Computed values

At the DFT (PBEsol) level, Rb4RhAuC4 (space group P-3m1, trigonal) (remark: doubtful: it includes the strain energy of another functional's geometry) shows a formation enthalpy of 0.20 eV per atom. At the r2SCAN meta-GGA level, ferroelectric LiNbO3 (space group R3c) (started as Cc) shows a formation enthalpy of -2.80 eV per atom. In experiments on it, the formation enthalpy is -1365.2 kJ/mol (hexagonal, 298 K). According to DFT (PBEsol), LiBiSe2 (space group R-3m) has a formation enthalpy of -0.73 eV per atom. According to PBE+D3(BJ)-ATM, Ag3NbSe4 (space group P-43m, cubic) has a formation enthalpy of -0.31 eV per atom.